DFT results

GGA-PBEsol predicts that a (100) slab of NiRuLaAs2 (space group P4/nmm) (4.2 Å thin film) has an electron work function of 4.12 eV.

r²SCAN predicts that Al3Rh2 (space group P-3m1) has a calculated E_gap of 0.00 eV.

optPBE-vdW gives a (110) slab of ordered NaBr0.2I0.8 (space group I4/mmm) (12.7 Å thin film) (remark: doubtful: it includes the strain energy of another functional's geometry) a specific surface energy of 0.19 J/m^2.

GGA-PBEsol predicts that Hg_Al (3-fold site) in Al5RhLa (space group P4/mmm) (substituted fraction x = 1/20) has a near-Fermi-level density of states (DOS, window half-width ≈ 0.4 eV) of 0.308 states/eV per atom.

PET-OMat-S (machine-learned potential) gives Al3Co4Fe (space group P4/mmm) a cell volume per atom of 11.6 Å³ per atom.

rev-vdW-DF2 gives a (001) slab of FeAs4 (space group C2/m) (13.9 Å thin film) (remark: doubtful: it includes the strain energy of another functional's geometry) a specific surface energy of 1.31 J/m^2.

GGA-PBEsol gives a (100) slab of PuOF (plutonium(III) oxyfluoride) (space group P4/nmm) (5.9 Å thin film) a magnetization M of 1.67 Bohr magnetons per atom.

r²SCAN gives a neutral Pd-on-Mg antisite in MgPtPdAg (space group Pmmm) (32-atom cell) a near-Fermi-level density of states (DOS, window half-width ≈ 0.4 eV) of 0.424 states/eV per atom.

r²SCAN+D3(BJ)-ATM gives a (110) slab of AgAuScY (space group F-43m) (4.9 Å thin film) an electron work function of 3.37 eV.

GGA-PBEsol predicts that a (11-20) slab of Mo2VC2 (space group R-3m) (5.9 Å thin film) has a near-Fermi-level density of states (DOS, window half-width ≈ 0.2 eV) of 0.886 states/eV per atom.

PET-OMat-S (machine-learned potential) predicts that Ni4Ru3FeNb4Mg4 (space group P-43m) has a formation energy from the elements of -0.12 eV atom⁻¹.

optPBE-vdW predicts that AgSrGe3 (space group I4mm) has a near-Fermi-level density of states (DOS, window half-width ≈ 0.4 eV) of 0.307 states/eV per atom.